{"formula": "bare Cu(111)", "case": "(cyclopentadienyl)trimethoxohafnium adsorbed, 0.88 nm² cell", "xc": "rev-vdW-DF2//r2SCAN+rVV10", "remark": "this method missed its lab check on desorption", "energy change on adsorption of the intact molecule (negative if bound) [eV]": -0.82}